Calculated properties

Task: estimate the r²SCAN result for the (001) surface of Ta2W3 [P4/mmm] (8.0 Å film).
Answer: specific surface energy 4.56 J/m^2

Q: What does HSE give for an orthorhombic Ta4Ga2N(100) slab [Pbam] (10.8 Å film)?
A: The calculated bandgap energy is 0.00 eV.

Q: What does r2SCAN+D3(BJ) give for a monoclinic AuAsTe(001) slab [C2/m] (13.1 Å film)?
A: The density of states within about 0.2 eV of the Fermi energy is 0.134 states/eV per atom.

Q: What does r²SCAN give for a C_P center (site 2 of 2) in monoclinic Al3P2As [P2_1] (1 in 16)?
A: The cell parameter a is 3.869 angstrom, the cell length b is 6.383 angstrom, the lattice parameter c is 10.30 angstrom, the average distance from the dopant site to its 4 nearest neighbors is 2.005 angstrom and the relative variation of the volume per atom is -2.222 %.